Simulation summary

According to rev-vdW-DF2, the As_Mo defect 1.1 Å beneath the Si-terminated surface of tetragonal MoSi2(112) (As relaxes off the site) (remark: metastable, as the impurity lies lower away from the site) has a height h of As above the top atoms of the bare surface of 1.03 Å, a distance of As from the ideal lattice position of 2.33 Å, an As–Si NN distance of 2.38 Å, an atoms-in-molecules (AIM) charge of arsenic of -0.51 e and a maximum displacement of the host atoms of 0.67 Å.